Computed values

We ran r2SCAN on cleavage fracture on a (111) plane decorated with La_Rh substitutional defects in rhodium (Rh) [Fm3̄m, #225] (4.0 La atoms/nm² (1 per 4 primitive surface cells), charge-neutral supercell, cleaved between atomic layers 2.19 Å apart) (remark: r2SCAN probably overstates the clean faces' magnetism) and found that its rigid separation energy (at a rigid opening of 0.25 Å) is 0.293 J/m², its rigid separation energy (at a rigid opening of 0.45 Å) is 0.737 J/m², its rigid separation energy (at a rigid opening of 0.52 Å) is 0.904 J/m², its rigid separation energy (at a rigid opening of 0.65 Å) is 1.213 J/m², its rigid separation energy (at a rigid opening of 0.9 Å) is 1.760 J/m² and its rigid separation energy (at a rigid opening of 1.4 Å) is 2.572 J/m². When the Ir(111) surface step CH₃CH₂OH(a) → CH₃CH₂O(a) + H(a) (1.9 MeCp/nm² preadsorbed) (in-plane cell area 1.61 nm²) is calculated with harmonic transition-state theory on optB88-vdW//rev-vdW-DF2 (remark: the same calculation in rev-vdW-DF2 missed its lab check on clean surfaces' barriers), the log10 of the forward rate constant in s⁻¹ (200 °C) is 7.2, the log10 of the forward rate constant in s⁻¹ (300 °C) is 8.1, the log10 of the forward rate constant in s⁻¹ (400 °C) is 8.7 and the log10 of the backward rate constant in s⁻¹ (300 °C, per site at unit coverages) is 8.1. When the etch step (*Si)2(*SiF)SiF + ClF(g) → (*Si)2SiF2 + *SiClF (ClF breaking the Si-Si dimer bond) on (2×1)-reconstructed Si(100) surface with each dimer atom capped by a single F (simulation cell of 1.18 nm²) is calculated with r2SCAN+rVV10 (remark: so low a frequency is only rough), the lower bound on the transition state's imaginary frequency is 70 cm-1. We ran rev-vdW-DF2 on SiCl₂F₂ on (010)-oriented NiSi with a mixed Ni/Si terminating layer (crystal axes chosen so that b < a < c) and found that its F-Si bond length within the adsorbate is 1.58 Å and its longest Si-Cl bond length within the adsorbate is 2.03 Å. When interstitial fluorine just below the silicon-terminated (110) surface of Mo₃Si (F coverage 10.3 atoms/nm² (7 per cell), most weakly bound atom at its most stable site 2.15–4.3 Å below the surface, the rest staying adsorbed) is calculated with rev-vdW-DF2, the height of F above the clean surface's top atoms is -3.45 Å, the distance from F to the nearest Si is 1.88 Å, the distance from F to the nearest Mo is 2.08 Å, the distance from F to the nearest other F of the layer is 5.38 Å and the Bader charge of F is -0.91 e. When the band of the skeletal bend at CH bonded to two C and Hf (the lower in wavenumber of 2 such; 4 modes per cell) at the reacting site after the step O-H* + HfCp2Cl2 → O-Hf(C5H5)2Cl* + HCl on α-cristobalite SiO₂(101) surface with 4.9 single silanol groups per nm² (in-plane cell area of 1.6 nm²) is calculated with rev-vdW-DF2 (remark: such values missed their lab check in r2SCAN+rVV10; the product may have lower forms), the harmonic wavenumber (intensity-weighted mean) is 606 cm-1. We ran r2SCAN ΔSCF on an O atom (of a hydroxyl; neighbours Zn at 1.98 Å (which has 3 O), Zn at 2.00 Å (4 O); H at 0.977 Å; 0.98 Å from the defect) at interstitial H (charge -1; as a hydroxyl; nearest metals Zn at 2.2 Å, Zn at 2.5 Å, Ga at 2.5 Å, Ga at 2.7 Å and Ga at 2.7 Å) in amorphous Ga-Zn mixed oxide with a molar Ga-to-Zn ratio of 2:1 (remark: a learned potential made the glass; the structure isn't a minimum in HSE06; metals trap two of the electrons; includes a lasting rearrangement of the glass; without the cell's charged background, about 0.2 eV higher per unit of positive charge) and found that its core-level O 1s binding-energy shift (relative to its element's mean in the defect-free film) is 0.32 eV. When Ga-site Co in IGZO (InGaZnO₄) [P2/m, #10] (ordered Ga/Zn rows, net charge -1, S = 3/2 spin state, roughly Cs-symmetric) is calculated with r2SCAN on HSE06 geometries, the net spin on all the Co atoms is 2.67 electrons, the net spin on all the Ga atoms is 0.01 electrons, the net spin on all the In atoms is 0.01 electrons, the net spin on all the O atoms is 0.30 electrons and the net spin on all the Zn atoms is 0.01 electrons.